Computed values

hybrid DFT (HSE06) run on interstitial H near the polar-face SiO2/4H-SiC interfaces, model 3, 1.7 Å into the 4H-SiC from interface 1, the Si face, (0001), of 4H-SiC against SiO2, bonded to 1 C at charge +1, bonded to 3 Si at charge -1 (remark: one site in one model; shallow levels aren't counted) finished: most stable defect charge state at the valence-band edge of 4H-SiC = 1 e, equilibrium defect charge with EF aligned to the bottom of the conduction band of 4H-SiC = -1 e